Calculated properties

1. Ca1 Cl3 Cs2 F1 [Immm, #71]: r2SCAN+rVV10 hole mass along the a-axis 2.0 m0, b-axis hole effective mass 3.6 m0
2. ordered GeI0.5Br1.5 [C2/m, #12]: r2SCAN+rVV10 b-axis hole effective mass 1.4 m0, hole effective mass at 16° from the normal to the ab plane 1.7 m0, hole mass 16° off the a-axis 2.2 m0